DFT results

Task: estimate the rVV10 result for Ta at the Zr position in ZrMo$_2$O$_8$ (zirconium molybdate) in C2/m (1-in-4 replacement) (remark: doubtful: it relaxed to a cell whose proportions differ from the given one's by over 8%).
Answer: substitution energy 2.25 eV

Q: What does rVV10 give for Br at the Te position in ordered PtSe$_{1.5}$Te$_{0.5}$ in P2/m (1-in-4 replacement)?
A: The substitution energy is 0.12 eV.

Task: estimate the r²SCAN result for Ge at the Ga position in Zn$_2$Ga in I4/mmm (1-in-9 replacement) (remark: doubtful: the cells may differ in a second way, such as a distortion that only some of them made, so their differences needn't come from the stated change).
Answer: substitution energy 0.54 eV

Task: estimate the r²SCAN+rVV10 result for Mo at the Mn position in MnIr$_7$ in I4/mmm (1-in-4 replacement).
Answer: substitution energy -0.38 eV

Task: estimate the r²SCAN result for Hg at the Zn position (site 1 of 2) in ordered Mg$_{0.4}$Cd$_{0.2}$Zn$_{0.4}$O in Imm2 (1-in-10 replacement).
Answer: substitution energy 2.84 eV

Task: estimate the SevenNet-0 (machine-learned potential) result for Ti substituting for W in Ta2WN3 in P3 (1 in 6).
Answer: substitution energy -2.78 eV

Task: estimate the GGA-PBEsol result for W at the Ta position in double perovskite barium lutetium tantalate (1-in-4 replacement) (remark: doubtful).
Answer: substitution energy 3.26 eV

Task: estimate the SG4 result for Zn substituting for Pt in PtPd3P in C2/m (1 in 6) (remark: doubtful: it includes the strain energy of another functional's geometry).
Answer: substitution energy -0.17 eV

Q: What does r²SCAN give for Pb substituting for Sb in Y4SiSb2 in I-42d (1 in 8)?
A: The substitution energy is 1.08 eV.

Task: estimate the BEEF-vdW result for Ga at the B position in Ca$_3$IrNi$_6$B$_2$ in C2/m (1-in-6 replacement) (remark: doubtful: it includes the strain energy of another functional's geometry).
Answer: substitution energy 1.00 eV

Task: estimate the HSE06+D3(BJ) result for Cu at the Ti position in TiS$_2$ (titanium disulfide) in P-3m1 (1-in-9 replacement) (remark: doubtful: it includes the strain energy of another functional's geometry).
Answer: substitution energy 6.22 eV

Task: estimate the PET-OMat-S (machine-learned potential) result for Sc at the Y position in MgYCu$_2$ in Fm-3m (1-in-8 replacement).
Answer: substitution energy -0.02 eV

Q: What does MACE-MPA-0 (machine-learned potential) give for Ag at the Si position in Ru$_2$Si in Pnma (1-in-8 replacement)?
A: The substitution energy is 3.96 eV.

Q: What does HSE give for Ge at the C position in TlBC$_4$N$_4$ (thallium tetracyanoborate) in C2/c (1-in-16 replacement)?
A: The substitution energy is 2.68 eV.

Task: estimate the r²SCAN+SOC result for In at the Au position in BaAuZn$_2$Ge in I4mm (1-in-5 replacement).
Answer: substitution energy 0.57 eV

Q: What does GGA-PBEsol give for P at the Se position (site 2 of 9) in a sheet of HfSn$_4$SSe$_9$ (1-in-18 replacement)?
A: The substitution energy is 2.08 eV.

Task: estimate the GGA-PBEsol result for Ge substituting for Al in ThNiAl in P31m (1 in 9).
Answer: substitution energy -0.34 eV

Task: estimate the MACE-MPA-0 (machine-learned potential) result for Br substituting for Se (site 1 of 6) in a sheet of WMo4S4Se6 (1 in 12).
Answer: substitution energy 0.57 eV

Q: What does OFR2 give for Pb at the Ga position (site 2 of 3) in In$_3$Ga$_3$S$_2$Te$_4$ in Cm (1-in-9 replacement) (remark: doubtful: it includes the strain energy of another functional's geometry)?
A: The substitution energy is 0.75 eV.

Task: estimate the GGA-PBEsol result for In at the Zn position in LiNbO3-type zinc metagermanate in R3c (1-in-8 replacement) (remark: doubtful).
Answer: substitution energy 1.12 eV

Q: What does r²SCAN+rVV10 give for Zn at the Pt position in CaPtIn$_5$ in P4/mmm (1-in-4 replacement)?
A: The substitution energy is 2.06 eV.

Task: estimate the r²SCAN result for Ba substituting for Rb in Rb2Cu2ZrS4 in P-1 (1 in 6).
Answer: substitution energy -1.03 eV

Task: estimate the HSE result for Zr at the Ti position in Ruddlesden–Popper Sr$_3$Ti$_2$O$_7$ in I4/mmm (1-in-8 replacement) (remark: doubtful: it includes the strain energy of another functional's geometry).
Answer: substitution energy -0.11 eV

Task: estimate the r²SCAN result for Si at the Bi position in Ba$_2$In$_2$Bi$_2$P in C2/m (1-in-8 replacement) (remark: doubtful).
Answer: substitution energy 1.27 eV

Task: estimate the r²SCAN result for In at the Cd position (site 1 of 5) in Cd$_5$HgS$_3$Se$_3$ in Cm (1-in-15 replacement).
Answer: substitution energy 0.73 eV

Task: estimate the MACE-MPA-0 (machine-learned potential) result for Br at the O position in antiperovskite Ca$_3$SnO (1-in-8 replacement).
Answer: substitution energy 5.42 eV

Q: What does GGA-PBEsol give for B at the Be position in BeHgS$_2$ in P-4m2 (1-in-8 replacement)?
A: The substitution energy is 2.99 eV.

Q: What does HSE give for Sc at the Fe position in Fe$_3$Ge in Pm-3m (1-in-24 replacement) (remark: doubtful)?
A: The substitution energy is -0.13 eV.

Q: What does r²SCAN+SOC give for Te at the As position (4-fold site) in Ca$_2$AgCu$_4$As$_3$ in C222 (1-in-9 replacement) (remark: doubtful: it includes the strain energy of another functional's geometry)?
A: The substitution energy is 0.13 eV.

Task: estimate the PET-MAD-S 1.6 (machine-learned potential) result for Mg at the Ag position in La$_5$Ag$_2$Sb in I4/mcm (1-in-8 replacement).
Answer: substitution energy 0.45 eV

Task: estimate the HSE result for Sb substituting for Pb (8-fold site) in PbZrO3 in Pbam (1 in 8) (remark: doubtful: it includes the strain energy of another functional's geometry).
Answer: substitution energy 2.16 eV

Q: What does r²SCAN give for Ta at the vanadium position in CsVN$_2$ in Fd-3m (1-in-8 replacement)?
A: The substitution energy is -0.48 eV.